Simulation summary

Compound & Symmetry & System & measured & Theory & Remark & Result \\
\hline
TaWSn2S8 & P3m1 & on the lattice of TaWV2S8 & - & r2SCAN+D3(BJ) & - & mean density of states in a window of roughly ±0.4 eV centred on EF 0.250 states/eV per atom; elastic constant C11 261.1 GPa; elastic constant C12 94.44 GPa; elastic constant C33 80.75 GPa; Poisson's ratio (Hill) 0.344 \\
PbS & P63mc & -1% biaxial strain in the (0001) plane & unstrained PbS (Fm-3m): hole mass = 0.1 m_e & rev-vdW-DF2 & doubtful: the gap is so narrow that the bands may be inverted & harmonic mean of the directional hole effective masses 0.231 m_e \\